Simulation summary

[HSE06+D3] matlockite-type BiOBr, -3% biaxial strain in the (001) plane: strain normal to the (001) plane = 3.932 %